Computed values

formula & symmetry & case & method & remark & result \\
\hline
quartz (silica) & P3₂21 & C at the O position, charge -1, spin 1/2, about C1 symmetry, nucleus: O with 2 Si at 1.60 to 1.65 Å, 2.81 Å from the atom with the most spin & PBEsol on HSE06 geometries & - & isotropic ¹⁷O hyperfine constant A_iso -6.89 MHz; A_dip(¹⁷O) (A∥ = A_iso + 2A_dip) -5.45 MHz; ¹⁷O quadrupolar coupling constant CQ -4.72 MHz; net spin within the atom's Voronoi cell 0.034 electrons \\
sinoite (disilicon dinitride oxide) & - & Zn at the Si position, charge +1, spin 3/2, about C1 symmetry, nucleus: O with 1 Si at 1.58 Å and 1 Zn at 1.81 Å, 2.97 Å from the atom with the most spin & r2SCAN on HSE06 geometries & not fully relaxed; in a test radical the isotropic part was over 25% off the all-electron value & isotropic ¹⁷O hyperfine constant A_iso -4.85 MHz; A_dip(¹⁷O) (A∥ = A_iso + 2A_dip) -4.42 MHz \\
monoclinic HfO2 & P21/c & N on O's site next to interstitial H, charge +1, spin 1/2, on the O site with 3 Hf at a mean 2.08 Å, about C1 symmetry, nucleus: O with 4 Hf at 2.16 to 2.30 Å and 1 H at 2.38 Å, 2.87 Å from the atom with the most spin & r2SCAN on HSE06 geometries & this charge is never the stable one; in a test radical the isotropic part was over 25% off the all-electron value & isotropic ¹⁷O hyperfine constant A_iso -5.41 MHz; A_dip(¹⁷O) (A∥ = A_iso + 2A_dip) -4.08 MHz \\
wurtzite ZnO & P63mc & vacancy of Zn, charge -1, spin 1/2, about Cs symmetry, nucleus: O with 4 Zn at 1.96 to 1.99 Å, 3.01 Å from the atom with the most spin, mean of 2 alike & r2SCAN on HSE06 geometries & in a test radical the isotropic part was over 25% off the all-electron value & isotropic ¹⁷O hyperfine constant A_iso -4.01 MHz; A_dip(¹⁷O) (A∥ = A_iso + 2A_dip) -6.80 MHz \\
rutile TiO2 & P42/mnm & vacancy of O, charge +1, spin 1/2, about Cs symmetry, nucleus: O with 3 Ti at 1.87 to 2.05 Å, 2.05 Å from the atom with the most spin & r2SCAN on HSE06 geometries & the defect's images may have set the spin's place; its structure isn't quite that of the measured centre; in a test radical the isotropic part was over 25% off the all-electron value & isotropic ¹⁷O hyperfine constant A_iso 3.11 MHz; A_dip(¹⁷O) (A∥ = A_iso + 2A_dip) -1.21 MHz \\
ordered Hf₀.₅Zr₀.₅O₂ & Pc & C at the O position, polar orthorhombic phase, Hf and Zr in alternate (001) planes, charge +1, spin 1/2, on the O site with 2 Hf and 2 Zr at a mean 2.19 Å, about C1 symmetry, nucleus: O with 2 Hf at 2.13 to 2.23 Å and 2 Zr at 2.15 to 2.24 Å, 2.79 Å from the atom with the most spin & DD-PBE0 on HSE06 geometries & this charge is never the stable one & isotropic ¹⁷O hyperfine constant A_iso -7.91 MHz; A_dip(¹⁷O) (A∥ = A_iso + 2A_dip) -2.91 MHz; ¹⁷O quadrupolar coupling constant CQ -1.14 MHz; net spin within the atom's Voronoi cell 0.019 electrons \\
sapphire (aluminum oxide) & - & complex of an Al-site vacancy and Ge at the Al position, charge -1, spin 1/2, about C1 symmetry, nucleus: O with 4 Al at 1.87 to 2.02 Å, 2.5 Å from the atom with the most spin & DD-PBE0 on HSE06 geometries & - & isotropic ¹⁷O hyperfine constant A_iso -17.2 MHz; A_dip(¹⁷O) (A∥ = A_iso + 2A_dip) -15.7 MHz; ¹⁷O quadrupolar coupling constant CQ -1.17 MHz; net spin within the atom's Voronoi cell 0.086 electrons \\
rutile tin dioxide & P4₂/mnm & N at the O position, charge +3, spin 1, about C1 symmetry, nucleus: O with 3 Sn at 2.05 to 2.09 Å, 2.55 Å from the atom with the most spin & r2SCAN on HSE06 geometries & this charge is never the stable one; in a test radical the isotropic part was over 25% off the all-electron value & isotropic ¹⁷O hyperfine constant A_iso -9.44 MHz; A_dip(¹⁷O) (A∥ = A_iso + 2A_dip) -5.47 MHz \\